HSE06 run on Y15CdIn15SiO48 (P1, no. 1) finished: mass per unit volume = 6.49 g/cm3
r2SCAN run on LaOs2Ge2 (I4/mmm, no. 139) finished: mass per unit volume = 11.69 g/cm3, decomposition energy ΔE_d (compound minus competing phases) = 17 meV atom⁻¹, E_coh = 6.05 eV per atom, density of states at the Fermi level = 0.48 per eV per atom
r2SCAN run on Sc4Rh3 (Cmmm, no. 65), no spin finished: mass per unit volume = 6.22 g/cm3, E_coh = 5.48 eV per atom, density of states at the Fermi level = 0.626 per eV per atom
r2SCAN+rVV10 run on PbPa2O6 (P-31m, no. 162) finished: mass per unit volume = 8.42 g/cm3, decomposition energy ΔE_d (compound minus competing phases) = 167 meV atom⁻¹, E_coh = 6.96 eV per atom
r2SCAN run on Ba3O2(O2) (P63mc, no. 186) finished: mass per unit volume = 4.80 g/cm3, E_coh = 4.89 eV per atom
r2SCAN run on CsYSc2Te4 (R3m, no. 160) finished: mass per unit volume = 5.28 g/cm3, E_coh = 4.22 eV per atom, density of states at the Fermi level = 0.308 per eV per atom
r2SCAN run on LiCa3CoO6 (R-3c, no. 167) finished: mass per unit volume = 3.82 g/cm3, E_coh = 5.09 eV per atom
r2SCAN run on Pr2IrAg (P21/m, no. 11) finished: mass per unit volume = 9.36 g/cm3, decomposition energy ΔE_d (compound minus competing phases) = -25 meV atom⁻¹, density of states at the Fermi level = 0.61 per eV per atom
r2SCAN run on Ca9Re10O40 (I-4, no. 82) finished: mass per unit volume = 6.05 g/cm3, decomposition energy ΔE_d (compound minus competing phases) = 17 meV atom⁻¹, E_coh = 5.83 eV per atom, density of states at the Fermi level = 0.22 per eV per atom
r2SCAN run on Si37C35 (P3m1, no. 156) finished: mass per unit volume = 3.19 g/cm3, decomposition energy ΔE_d (compound minus competing phases) = 57 meV atom⁻¹, E_coh = 6.33 eV per atom
r2SCAN run on AgMg6GaSe8 (P-42m, no. 111) finished: mass per unit volume = 3.82 g/cm3, E_coh = 3.49 eV per atom
r2SCAN+rVV10 run on Ta4HgSe (Pmma, no. 51) finished: mass per unit volume = 14.81 g/cm3, decomposition energy ΔE_d (compound minus competing phases) = 113 meV atom⁻¹, E_coh = 6.30 eV per atom, density of states at the Fermi level = 0.69 per eV per atom
r2SCAN run on Ta4PtZn2 (P6222, no. 180) finished: mass per unit volume = 15.39 g/cm3, decomposition energy ΔE_d (compound minus competing phases) = 55 meV atom⁻¹, E_coh = 6.05 eV per atom, density of states at the Fermi level = 0.66 per eV per atom
r2SCAN run on TiCuAg2 (P4/nmm) finished: mass per unit volume = 8.61 g/cm3, decomposition energy ΔE_d (compound minus competing phases) = 24 meV atom⁻¹, E_coh = 3.63 eV per atom, density of states at the Fermi level = 0.39 per eV per atom
r2SCAN run on Zr2NbGe2 (Immm) finished: mass per unit volume = 7.41 g/cm3, decomposition energy ΔE_d (compound minus competing phases) = 176 meV atom⁻¹, E_coh = 5.79 eV per atom, density of states at the Fermi level = 0.67 per eV per atom
r2SCAN run on K3Ca12Bi4Se3Br9 (Pm-3n, no. 223) finished: mass per unit volume = 4.05 g/cm3, E_coh = 3.62 eV per atom